Simulation summary

monoclinic Mg$_{8}$PdSi$_{2}$ (C2/m); r2SCAN; density of electronic states at ε$_{F}$ 0.21 per eV per atom
ZrPd3Al2 (P4/mmm); r2SCAN; density of electronic states at ε$_{F}$ 0.50 per eV per atom
Mg8Ru (I4/mmm); r2SCAN; density of electronic states at ε$_{F}$ 0.29 per eV per atom
Mn2Pd9As (P4/mmm); r2SCAN; density of electronic states at ε$_{F}$ 0.68 per eV per atom
CoPtZnAl (F-43m); r2SCAN; density of electronic states at ε$_{F}$ 0.21 per eV per atom
La3Ga3Si (Imm2); r2SCAN; density of electronic states at ε$_{F}$ 0.63 per eV per atom
orthorhombic Sr$_{2}$Zn$_{2}$Bi$_{3}$ (Cmcm); r²SCAN+rVV10; density of electronic states at ε$_{F}$ 0.17 per eV per atom
Cu12Sb3AsS16 (Amm2); r2SCAN; density of electronic states at ε$_{F}$ 0.093 per eV per atom
tetragonal Li$_{3}$Hg$_{2}$Tl (P4/mmm); r2SCAN; density of electronic states at ε$_{F}$ 0.29 per eV per atom
monoclinic Ba$_{2}$Ga$_{5}$Sn$_{3}$ (C2/c); r2SCAN; density of electronic states at ε$_{F}$ 0.28 per eV per atom
tetragonal PrNi$_{2}$Si$_{2}$ (I4/mmm); r2SCAN; density of electronic states at ε$_{F}$ 0.62 per eV per atom
orthorhombic CrPd$_{3}$Au$_{2}$ (Cmmm); r2SCAN; density of electronic states at ε$_{F}$ 0.64 per eV per atom